Computed values

compound  case  method  remark  result
gaseous RuCl3Br  name: bromotrichlororuthenium  ωB97X-D3(BJ)  a ground state's spin is unsure  ruthenium–chlorine distance (centre to ligand) 2.162 Å; internuclear separation R(Ru–Br) 2.299 Å; θ(Br–Ru–Cl) 108 °; Cl–Ru–Cl interatomic angle 111 °
gaseous RuCl2(CO)3⁻  doublet, anion of: tricarbonyldichlororuthenium  ωB97X-D3(BJ)  -  ruthenium–chlorine distance (centre to ligand) 2.416 Å; shortest Ru–C bond length (central atom to ligand) 1.867 Å; longest Ru–C distance from the central atom to a ligand 1.934 Å; minimum C-Ru-C angle 93 °; maximum C–Ru–C valence angle 95 °; smallest angle subtended at ruthenium by its carbon and chlorine neighbours 86 °
gaseous RuClBr3  name: tribromochlororuthenium  ωB97X-D3(BJ)  -  internuclear separation R(Ru–Cl) 2.160 Å; ruthenium–bromine distance (centre to ligand) 2.295 Å; Br–Ru–Br interatomic angle 108 °; θ(Br–Ru–Cl) 111 °
reaction of RuCl₂(CO)₃ with SiH₄ to form Ru(SiH₃)Cl(CO)₃ and HCl in the gas phase  -  ωB97X-D3(BJ)  -  length of the first reactant's ruthenium–chlorine bond undergoing reaction 2.31 Å; Ru-Cl Mayer BO (reacting bond, reactant 1) 0.95; Hirshfeld partial charge on the Ru atom of the first reactant 0.39 e; H–Si bond length (reacting bond, second reactant) 1.48 Å; Mayer bond order of the reacting H-Si bond in the second reactant 0.96
transition state for the gas-phase ligand-exchange reaction RuCl₂(CO)₃ + Si₂H₆ → RuHCl(CO)₃ + SiH₃SiH₂Cl  singlet reaction channel  ωB97X-D3(BJ)  -  breaking Ru–Cl bond length 2.41 Å; Mayer bond order of the breaking Ru–Cl bond 0.54; breaking Si–H bond length 2.15 Å; Mayer bond order of the breaking Si–H bond 0.17; distance between the Ru and H atoms of the bond being made 1.62 Å; Mayer bond order of the incipient Ru···H bond 0.72
gaseous RuCl(CO)4⁻  singlet, anion of: tetracarbonylchlororuthenium  ωB97X-D3(BJ)  -  internuclear separation R(Ru–Cl) 2.468 Å; shortest Ru–C bond length (central atom to ligand) 1.848 Å; longest Ru–C distance from the central atom to a ligand 1.935 Å; minimum C-Ru-C angle 93 °; maximum C–Ru–C valence angle 120 °; smallest angle subtended at ruthenium by its carbon and chlorine neighbours 87 °
gaseous RuCl2(NH2)⁻  triplet, anion of: amidodichlororuthenium  ωB97X-D3(BJ)  -  ruthenium–chlorine distance (centre to ligand) 2.339 Å; internuclear separation R(Ru–N) 1.888 Å; Cl–Ru–Cl interatomic angle 170 °; θ(Cl–Ru–N) 94 °
gaseous RuCl⁻  quintet, anion of: ruthenium monochloride  ωB97X-D3(BJ)  -  internuclear separation R(Ru–Cl) 2.390 Å